First-principles data

amorphous HfO2 slab bearing 6.7 OH per square nanometer of surface, band of the antisymmetric Hf-O stretch of OH bonded to two Hf (mixed with the Hf-O stretch of O bonded to two Hf; the lower in wavenumber of 2 such; 2 modes per cell) at the reacting site after the step O-HfCl3* + H2O → O-HfCl2(OH)* + HCl (earlier: HfCl4 binds at O-H and loses Cl as HCl), 1.2 nm² cell | r²SCAN+rVV10 (remark: one small patch, and a learned potential made the glass; the product may have lower forms; less sure, as it couples to atoms that were held) | fraction of the band's vibrational character from the assigned motion 55 %
alpha-cristobalite SiO2 (101) surface carrying 4.9 × 10¹⁴ single silanols/cm², band of the antisymmetric Si-C stretch of CH3 bonded to Si (mixed with the motion of the slab's own bonds; rock of CH3 bonded to Si; 2 modes per cell) at the reacting site before the step O-SiMe3* + MoO2Cl2 → O-MoO2Cl* + SiMe3Cl (earlier: SiMe3(NMe2) binds at O-H and loses NMe2 as HNMe2), 1.6 nm² cell | r²SCAN+rVV10 (remark: less sure, as it couples to atoms that were held) | fraction of the band's vibrational character from the assigned motion 27 %
La2O3(0001) (hexagonal, hydroxylated, 10.0 OH/nm²), band of the La-O stretch of O bonded to Hf and three La (the higher in wavenumber of 2 such; one mode per cell) at the reacting site after the step O-H* + O-HfCl3* → (O)2HfCl2* + HCl (earlier: HfCl4 binds at O-H and loses Cl as HCl), 1.2 nm² cell | r²SCAN+rVV10 (remark: one of several forms of this termination; the product may have lower forms; less sure, as it couples to atoms that were held) | fraction of the band's vibrational character from the assigned motion 24 %
hydroxylated α-Al2O3(0001) surface with 15.3 bridging OH groups per nm², band of the rock of CH3 bonded to Si (mixed with the bend of OH bonded to two Al; 4 modes per cell) at the reacting site before the step O-H* + O-SiMe2(NMe2)* → (O)2SiMe2* + HNMe2 (earlier: SiMe2(NMe2)2 binds at O-H and loses NMe2 as HNMe2), 1.4 nm² cell | r²SCAN+rVV10 | fraction of the band's vibrational character from the assigned motion 59 %
(2×1) phase of H-covered Si(001), band of the Ge-B stretch of BH2 bonded to two Ge (mixed with the skeletal bend at GeH bonded to B, Ge and two Si; the higher in wavenumber of 2 such; one mode per cell) at the reacting site after the step BH3(g) + H* → BH2* + H2(g) (at a surface Ge atom next to Ge), 2.4 nm² cell | r²SCAN+rVV10 (remark: the product may have lower forms) | fraction of the band's vibrational character from the assigned motion 65 %
Mo(110) with a (2×1) half-layer of O in threefold hollows, band of the skeletal bend at N bonded to two C and two Mo (mixed with the symmetric Mo-N stretch of N bonded to two C and two Mo; rock of CH3 bonded to N; the higher in wavenumber of 2 such; one mode per cell) at the reacting site after the step SiMe3(NMe2) → SiMe3* + NMe2*, 1.1 nm² cell | r²SCAN+rVV10 (remark: the product may have lower forms) | fraction of the band's vibrational character from the assigned motion 47 %